DFT results

Q: What does r²SCAN-D4//ωB97X-D3(BJ) give for the gas-phase ion-pair formation e⁻ + V(O)Me3 → V(O)Me2⁻ + CH3⁺ + e⁻ (remark: not checked against measurements)?
A: The minimum energy thermochemically required for the reaction at 0 K is 11.33 eV.

Task: estimate the CCSD(T)//ωB97X-D3(BJ) result for the OCH3 + O⁺ + 2e⁻ channel in the electron ionization of gas-phase CH3OO (parent molecule: methylperoxyl radical) (remark: not checked against measurements).
Answer: minimum energy thermochemically required for the reaction at 0 K 16.03 eV

Task: estimate the DFT-LDA result for Lu-doped wurtzite Al0.83Sc0.17N with Lu on 12.5% of cation sites (stress-free, one quasi-random Al34Sc8Lu6N48 cell, single domain) (remark: not checked against measurements).
Answer: piezoelectric coefficient e33 2.55 C/m², piezoelectric coefficient e31 -0.80 C/m², piezoelectric coefficient e15 -0.28 C/m² and effective piezoelectric stress coefficient e31,f of a clamped film -2.43 C/m²

Q: What does DFT (r2SCAN) give for GaN (P63mc) with Si on 2.78% of the Ga sites (1.2×10²¹ cm⁻³) (periodic array of neutral dopants, at the undoped r2SCAN lattice, no spin-orbit coupling) (remark: not checked against measurements)?
A: The number of free electrons donated by each dopant atom is 1.

Q: What does r²SCAN+rVV10 give for ZrO2 (polar orthorhombic Pca2₁) doped with Y on 12.5% of the cation sublattice and charge-balanced by vacancies on 3.12% of O sites ((111) film at 0% biaxial strain, one quasi-random Zr28Y4O62 cell, single domain, axis 1 the long one and 3 along the polarization as counted from fluorite) (remark: not checked against measurements; a more distorted form of the stress-free polar phase is lower)?
A: The piezoelectric coefficient e33 is -0.92 C/m², the piezoelectric coefficient e31 is -0.22 C/m², the piezoelectric coefficient e32 is -1.20 C/m², the piezoelectric coefficient e15 is 0.04 C/m² and the piezoelectric coefficient e24 is 0.80 C/m².

Task: estimate the HSE06 on r²SCAN+rVV10 geometries result for planar layered-hexagonal AlN, constrained flat (clamped to the wurtzite phase's (0001) plane at 0% biaxial strain) (remark: not checked against measurements).
Answer: energy of the highest occupied state measured from the wurtzite film's, with the anions as the common reference 1.52 eV and anion-aligned CBM shift from the wurtzite film 0.91 eV

Task: estimate the DFT (r2SCAN) result for F adatom on fcc Rh(111), one per surface cell (100 Å² surface cell) (remark: not checked against measurements).
Answer: k∥-conserving fraction of electron reflection 0.76 and electron band-switching probability on reflection 0.37

Q: What does r²SCAN+rVV10//rev-vdW-DF2 give for SiH3OH(a) → SiH3(a) + OH(a) on the molybdenum (321) surface (remark: not checked against measurements)?
A: The reaction energy at infinite separation of the adsorbed species is -1.31 eV.

Task: estimate the r²SCAN + T-matrix and Boltzmann transport result for fluorine on the oxygen site in wurtzite BeO (charge +1, no free-carrier scattering, 1e20 defects/cm³, averaged over directions) (remark: this method missed its lab check on dopants that give free carriers; the defect's scattering is probably a little low).
Answer: κ_lat at room temperature with boundary scattering (L = 20 nm) 47.9 W/mK, κ_lat at room temperature with boundary scattering (L = 100 nm) 113 W/mK and κ_lat at room temperature with boundary scattering (L = 1000 nm) 191 W/mK

Task: estimate the LAK on r²SCAN geometries result for aluminum-doped germanium (Fd-3m) with a substitutional dopant concentration of 8.1×10²⁰ cm⁻³ (1.85 at.%) (periodic array of neutral dopants, at the undoped r2SCAN lattice, no spin-orbit coupling, conduction band edge taken at L) (remark: not checked against measurements).
Answer: hole–dopant coupling strength (RMS matrix element × cell volume, Δk = 0.64 Å⁻¹, 0.47 eV from the VBM) 19 eV Å³

Q: What does rev-vdW-DF2 give for adsorbed CH3CCHCCH3 on Al-terminated RuAl(100) (remark: this method missed its lab check)?
A: The ΔE_f [CH4(g)/H2(g) reference] is 4.53 eV.

Q: What does HISS give for a near-interface H interstitial at Al2O3 on GaN(0001) (0.6 Å into the amorphous Al2O3 from interface 1, the Ga face, (0001), of GaN against Al2O3, bonded to 1 O at charge +1, bonded to 1 Al at charge -1) (remark: one site in one model; one charge is only metastable; its depth differs with its charge; the same calculation in HSE06 missed its lab check)?
A: The energy of the +1/0 transition level relative to the valence-band edge of GaN is 5.44 eV.

Q: What does ωB97M(2)//PBE0-D3(BJ) give for the gas-phase reaction NbCl5 → NbCl4 + Cl (remark: not checked against measurements)?
A: The enthalpy change for the reaction at 298 K is 281.7 kJ mol⁻¹.

Task: estimate the r²SCAN ΔSCF on r²SCAN+rVV10 geometries result for a surface Si atom (bonded to 4 Ni and Si, and to Cl and Ta of the adsorbate; level with the adsorbate-free surface's top heavy atom) beside intact adsorbed TaCl5 on NiSi(010) (clean surface, Pnma indexing, b = shortest axis) (coverage 0.89 per nm²) (remark: its lab check passed, but had no case like this; the thin slab distorts; the surface is metastable, as it has a lower form; at best metastable, as a reacted form is lower).
Answer: E_B(Si 2p3/2) (E_F = 0, calibrated to one experimental line) 100.24 eV, Si 2p3/2 binding energy shift relative to the substrate peak 0.67 eV, Si 2p3/2 BE shift from the substrate line (initial-state part only) 0.59 eV and final-state contribution to the Si 2p3/2 core-level shift relative to the substrate peak 0.08 eV

Q: What does r²SCAN+rVV10 give for free-standing ZrO2(111) (cubic P-43m parent phase, thickness of 4 cation layers) (bare, held to its symmetry) (remark: not checked against measurements; keeps its phase only while its symmetry is held; the k-mesh can miss a band edge)?
A: The depth of the valence band maximum below the higher of the two surface vacuum levels is 7.04 eV, the ionization energy (IE) on the side with the lower vacuum energy is 6.98 eV, the χ (face with higher E_vac) is 2.89 eV, the electron affinity of the surface with the lower vacuum level is 2.83 eV and the calculated bandgap (counting any surface states) is 4.15 eV.

Task: estimate the LAK on r²SCAN geometries result for an O atom (bonded to 3 Ga at 1.83 to 1.93 Å) in amorphous In-Ga oxide (In:Ga = 1:5) (defect-free, quenched sample 2) (remark: such values missed their lab check; a learned potential made the glass).
Answer: C_Q(¹⁷O) 4.77 MHz

Task: estimate the TASK on r²SCAN geometries result for Sn-doped GaN (P63mc, 2.08% of Ga sites substituted, 9.2×10²⁰ cm⁻³) (periodic array of neutral dopants, at the undoped r2SCAN lattice, no spin-orbit coupling) (remark: the same calculation in HSE06 missed its lab check).
Answer: calculated energy gap change due to doping, between the band edges of host character -0.129 eV

Task: estimate the hybrid DFT (HSE06) result for a hydrogen interstitial defect in zinc-blende GaP (charge 0, spin 1/2, about C3v symmetry, nucleus: H with 1 P at 1.50 Å, part of the defect, 4.13 Å from the atom with the most spin) (remark: this charge is never the stable one).
Answer: eigenvalue of A(¹H) closest to zero 408 MHz, intermediate-magnitude principal value of the ¹H hyperfine tensor 408 MHz and ¹H A-tensor principal component of greatest magnitude 410 MHz

Task: estimate the ωB97M-V/SMD//B3LYP-D4 result for the cleavage of the Si–Si bond in the Si cluster model SiHF2-SiH3 by aqueous OH⁻ (3 further explicit waters, etchant at 1 mol/L, associative path) (remark: this method missed its lab check).
Answer: Gibbs free energy of the reactant complex relative to the separated reactants at 25 °C 32.2 kJ mol⁻¹, free energy of intermediate 1 (adduct) at 25 °C with respect to the separated reactants -60.2 kJ mol⁻¹, ΔG‡ of TS2 (Si–Si scission, 25 °C) measured from the separated reactants -13.9 kJ mol⁻¹, Gibbs free energy of the second intermediate (bond cleaved, new group on the central atom) relative to the separated reactants at 25 °C -23.5 kJ mol⁻¹, free energy of the third transition state (2 hydrogen transfers) relative to the isolated reactants at 25 °C -18.6 kJ mol⁻¹ and ΔG of the product complex vs. separated reactants (25 °C) -180.7 kJ mol⁻¹

Task: estimate the ωB97X-D3(BJ) result for gaseous AlH3(PH3)⁻ (doublet, in loosely held pieces, anion of: trihydrido(phosphine)aluminium).
Answer: E_ZPE 1.109 eV, harmonic frequency of the softest vibrational mode 27 1/cm and highest vibrational frequency in the harmonic approximation 2444 1/cm

Task: estimate the HSE06 ΔSCF on r²SCAN geometries result for a hydrogen interstitial defect paired with nitrogen on the oxygen site in cassiterite (SnO2) (charge 0, atom: N with 1 H at 1.03 Å, 3 Sn at 2.10 to 2.12 Å and 1 O at 2.69 Å, part of the defect) (remark: such values missed their lab check).
Answer: N 1s core-level binding energy shift relative to substitutional N on the O site in charge state -1 2.24 eV

Q: What does LAK on r²SCAN geometries give for an In atom (bonded to 6 O at 2.08 to 2.37 Å) in amorphous form of In2O3 (defect-free, quenched sample 1) (remark: such values missed their lab check, which had only other elements; a learned potential made the glass)?
A: The ¹¹⁵In NMR quadrupolar coupling parameter C_Q is -194 MHz.

Q: What does r²SCAN+rVV10 give for sphalerite-type Al0.67Sc0.33N with Gd occupying 4.17% of the cation sublattice (stress-free, one quasi-random Al30Sc16Gd2N48 cell) (remark: not checked against measurements)?
A: The ΔE relative to wurtzite is 122.2 meV per formula unit.

Task: estimate the r²SCAN+rVV10 result for a free film of anatase (I41/amd) TiO2 (with water at a chemical potential of -1.0 eV from a free molecule's energy at 0 K, from bulk and surface energies alone) (remark: this method missed its lab check; probably wrong, as the bulk phases come out in the wrong order).
Answer: thickness above which it is more stable than the rutile (P42/mnm) phase (at that phase's density) 7.6 nm